DFT results

Calculations on ZnTe in P63/mmc with PBEsol yield a near-Fermi-level density of states (DOS, window half-width ≈ 0.4 eV) of 0.341 states/eV per atom.
With PET-OMAD-S (machine-learned potential), we obtain for Al3Ga2Sb2As3 in Cm (-1% biaxial strain in the (001) plane) an average volume per atom of 24.7 Å3/atom.
With r2SCAN, we obtain for Ba2AgCu2 in R-3m an unscreened plasma energy averaged over polarisation directions of 3.008 eV, an in-plane Drude plasma frequency of 3.356 eV, a Drude plasma frequency for light polarized along c of 2.150 eV, a ρ × λ (directional average) of 25.53 10⁻¹⁶ Ω m², a ρ_0λ within the basal plane of 22.07 10⁻¹⁶ Ω m² and an out-of-plane (c-axis) ρλ product of 37.15 10⁻¹⁶ Ω m².
Calculations on Ag2HgGeSSe3 in Cm with PBEsol (remark: without LO-TO splitting) yield a top zone-centre optical mode of 339 cm⁻¹.
Calculations on MnRh2Al3 in P4/mmm ((001) plane strained biaxially by +1.5%, remaining dimensions unchanged) with HSE06 yield a near-Fermi-level density of states (DOS, window half-width ≈ 0.2 eV) of 0.239 states/eV per atom, a spin polarization P close to the Fermi level of -28.57 %, a highest spin magnetic moment among all atomic sites of 3.789 μ_B, a strain energy of 6.575 meV/atom and a direction-averaged in-plane stress σ_ip (positive for tension) of 4.793 GPa.
Calculations on InGaAlSb3 in Cm with r2SCAN+SOC (remark: doubtful: it includes the strain energy of another functional's geometry) yield an enthalpy of mixing ΔH_mix from the Cm end members Ga2AlSb3 and In2AlSb3 of 5.185 meV/atom.
With WC, we obtain for α-Ti in P63/mmc (+3% shear strain between [11-20] and [1-100]) a near-Fermi-level density of states (DOS, window half-width ≈ 0.2 eV) of 1.194 states/eV per atom and a mean Fermi velocity ⟨v_F⟩ of 2.612 10⁵ m/s.
Calculations on Na2LiInBr2Cl4 in P1 with HSE06 yield a theoretical bandgap energy of 4.64 eV.
Calculations on CdIn2GeSbAs3 in Cm (+1.5% strain along the [010] axis, no transverse cell relaxation) with SevenNet-l3i5 (machine-learned potential) yield a strain energy of 1.492 meV/atom and a uniaxial stress σ (positive in tension) of 1.065 GPa.
Calculations on RbYRuH6 in F-43m with revTPSS yield a CBM effective mass of 0.87 m_e.
With LDA, we obtain for TiAlC2 in P4/mmm a formation enthalpy of -0.09 eV per atom.
Calculations on AlGa in Cm with r2SCAN+SOC yield an average volume per atom of 22.1 Å3/atom.